Simulation summary

* clean C54-TiSi<sub>2</sub>(001) slab, surface Ti atom (bonded to 7 Si, and to Ga and C of the adsorbate; level with the adsorbate-free surface's top heavy atom) beside reacted GaMe3 (split into C2H6Ga (on Si and Ti) and CH3 (on Si and Ti)), 0.64 nm⁻² coverage: r2SCAN ΔSCF on r2SCAN+rVV10 geometries (remark: its lab check passed, but had no case like this; the thin slab distorts; the surface is metastable, as it has a lower form; other products may be lower) core-level Ti 2p3/2 binding-energy shift (relative to the substrate's own line) 0.62 eV, initial-state part of the Ti 2p3/2 shift (relative to the substrate's own line) 1.04 eV, final-state (screening) part of the Ti 2p3/2 shift (relative to the substrate's own line) -0.42 eV
* bare TiN(100), surface Ti atom (bonded to 5 N, and to C of the adsorbate; 0.1 Å below the adsorbate-free surface's top heavy atom) beside intact adsorbed GaMe3, coverage 0.86 per nm²: RPBE ΔSCF on r2SCAN+rVV10 geometries (remark: its lab check passed, but had no case like this) core-level Ti 2p3/2 binding-energy shift (relative to the substrate's own line) 0.06 eV
* clean anatase TiO<sub>2</sub>(101), surface Ti atom (bonded to 6 O, and to F of the adsorbate; 1.5 Å below the adsorbate-free surface's top heavy atom) beside reacted F2 (split into 2 × F (on Ti)), 0.86 nm⁻² coverage: PBEsol ΔSCF on r2SCAN+rVV10 geometries (remark: its lab check passed, but had no case like this; other products may be lower; less sure for a transition metal in a compound) core-level Ti 2p3/2 binding-energy shift (relative to the substrate's own line) 0.27 eV